LDA gives the (11-20) surface of PbCdTe2 (space group R-3m) (6.6 Å film) an average DOS within approximately ±0.2 eV of the Fermi level of 0.291 states/eV per atom.

PBE predicts that α-AuTi₃(1 1 1) surface (film 11.6 angstroms in thickness) has an average DOS within approximately ±0.2 eV of the Fermi level of 1.652 states/eV per atom.